{"formula": "orthorhombic Zn2Sb2O5", "sg": "Pbam", "case": "no spin", "xc": "r2SCAN+U+rVV10", "mean atomic volume [Å3/atom]": 14.0}
{"formula": "monoclinic Pb5Ti6SnO18", "sg": "C2/m", "xc": "r2SCAN+rVV10", "ΔHf [eV atom⁻¹]": -2.58}
{"formula": "rhombohedral Ti15MnC8", "sg": "R3m", "xc": "r2SCAN", "remark": "the magnetic order is undecided", "largest atomic magnetic moment [Bohr magnetons]": 2.87, "volume magnetization μ0M [T]": 0.00, "magnitude of the spin polarization at the Fermi level [%]": 0.00, "energy gain of the FM state over the most stable alternative spin configuration [meV per magnetic atom]": -1.9}
{"formula": "monoclinic Mg4Si2O7(NH2)(OH)", "sg": "Cm", "xc": "r2SCAN+rVV10", "magnetic moment per atom [μ_B/atom]": 0.00}
{"formula": "orthorhombic NiSi", "sg": "Pmmn", "xc": "r2SCAN+DMFT at 600 K with a fixed double counting", "minimum of the magnetic-ion character at the VBM and at the CBM (DMFT, 0 if gapless or if the gap is set by a wide band) [%]": 0.00}
{"formula": "Sc2Sn2O5", "sg": "R-3m", "xc": "r2SCAN+rVV10", "density [g/cm^3]": 5.55, "formation energy with respect to competing phases [meV/atom]": 228, "E_coh per atom [eV atom⁻¹]": 5.89}
{"formula": "LiMgZnCoMn2O8", "sg": "P212121", "xc": "r2SCAN+U", "remark": "the magnetic order is undecided", "largest atomic magnetic moment [Bohr magnetons]": 2.61, "volume magnetization μ0M [T]": 0.00, "energy gain of the FM state over the most stable alternative spin configuration [meV per magnetic atom]": 0.0}
{"formula": "orthorhombic Zr3PtB3", "sg": "Cmmm", "xc": "r2SCAN", "ΔHf [eV atom⁻¹]": -0.97}
{"formula": "orthorhombic AgNbO2(O2)", "sg": "Pba2", "xc": "r2SCAN", "ΔHf [eV atom⁻¹]": -1.59}
{"formula": "monoclinic Sr3Ca5Mn8O24", "sg": "Pm", "xc": "r2SCAN", "bulk modulus [GPa]": 195}
{"formula": "Mg6Sn5P12", "sg": "I-43m", "xc": "r2SCAN", "magnetic moment per atom [μ_B/atom]": 0.00}
{"formula": "monoclinic BaTi2Te4", "sg": "P2/m", "xc": "optB88-vdW", "remark": "the magnetic order is undecided", "magnetic moment per atom [μ_B/atom]": 0.26}